First-principles data

1. Ni-decorated Σ3 (112)[1-10] coherent twin boundary of bcc Mo, 1.37 solute atoms per nm²: r2SCAN (remark: this method missed its lab check) segregation energy from its most stable site in bulk Mo (negative if bound) (most stable site) -0.43 eV